{"formula": "Ca2Ni3As", "sg": "R-3m", "xc": "SevenNet-l3i5 (machine-learned potential)", "E_form [eV/atom]": -0.45}
{"formula": "PdAg2Ga", "sg": "Fmmm", "xc": "DFT (LDA)", "remark": "doubtful: it includes the strain energy of another functional's geometry", "E_form [eV/atom]": -0.20}
{"formula": "CGeSi8", "sg": "R3m", "xc": "DFT-r2SCAN", "E_form [eV/atom]": 0.20}
{"formula": "HgBiP", "sg": "R3m", "xc": "DFT-r2SCAN", "remark": "doubtful: it relaxed to a cell whose proportions differ from the given one's by over 8%", "E_form [eV/atom]": 0.15}
{"formula": "ZrMn3CoCu", "sg": "R3m", "xc": "DFT-r2SCAN", "remark": "doubtful: it relaxed to a cell whose proportions differ from the given one's by over 8%", "E_form [eV/atom]": 0.02}
{"formula": "Y3AuNiCuAl3", "sg": "P-6", "xc": "MS2", "remark": "doubtful: it includes the strain energy of another functional's geometry", "E_form [eV/atom]": -0.64}
{"formula": "Zr8Si3Ge", "sg": "P422", "xc": "r2SCAN+rVV10", "E_form [eV/atom]": -0.85}
{"formula": "V6CuAu", "sg": "Pm-3", "xc": "DFT-HSE06", "remark": "doubtful", "E_form [eV/atom]": -0.01}
{"formula": "PbInN", "sg": "P4/nmm", "xc": "r2SCAN+rVV10", "E_form [eV/atom]": 0.41}
{"formula": "KNO2", "sg": "Imm2", "xc": "DFT-PBEsol", "E_form [eV/atom]": -1.01, "observed": "KNO2 (rhombic): formation enthalpy = -88.39 kcal/mol (298 K)"}
{"formula": "Cs6Au4BrCl", "sg": "I4/mmm", "xc": "DFT-r2SCAN", "E_form [eV/atom]": -0.97}
{"formula": "CsInS2", "sg": "C2/c", "xc": "DFT-PBEsol", "E_form [eV/atom]": -0.95}
{"formula": "Ca2Mg2AsSe2Cl", "sg": "Imm2", "xc": "DFT-HSE06", "E_form [eV/atom]": -1.60}
{"formula": "CdHgZnTe3", "sg": "P3m1", "xc": "PET-MAD-S 1.6 (machine-learned potential)", "E_form [eV/atom]": -0.44}
{"formula": "Sr2BiBr2", "sg": "I4/mmm", "xc": "GAM", "E_form [eV/atom]": -1.22}
{"formula": "Zr3S4Te2", "sg": "P-3m1", "xc": "DFT-HSE06", "remark": "doubtful: it includes the strain energy of another functional's geometry", "E_form [eV/atom]": -1.49}
{"formula": "LaIn", "sg": "Cmcm", "xc": "DFT-r2SCAN", "E_form [eV/atom]": -0.64}
{"formula": "Cu3Ir4Pb2", "sg": "P-3m1", "xc": "DFT-r2SCAN", "E_form [eV/atom]": 0.39}
{"formula": "AlCoB", "sg": "P4/nmm", "xc": "AM05", "remark": "doubtful: it includes the strain energy of another functional's geometry", "E_form [eV/atom]": -0.33}
{"formula": "Rb2CaMgBi2", "sg": "P-4m2", "xc": "DFT (LDA)", "E_form [eV/atom]": -0.71}
{"formula": "Au5Sn", "sg": "C2", "xc": "DFT-PBEsol", "E_form [eV/atom]": -0.06, "observed": "Au5Sn (ζ′, hcp, R32): formation enthalpy = -34.8 kJ/mol, or -0.0601 eV/atom"}
{"formula": "SrMg3La2", "sg": "P4/mmm", "xc": "MACE-MPA-0 (machine-learned potential)", "E_form [eV/atom]": -0.09}
{"formula": "V2Nb2MoWP6", "sg": "R3", "xc": "DFT-r2SCAN", "E_form [eV/atom]": -0.84}
{"formula": "Ag2MgI4", "sg": "P-42m", "xc": "PET-MAD-S 1.6 (machine-learned potential)", "E_form [eV/atom]": -0.82}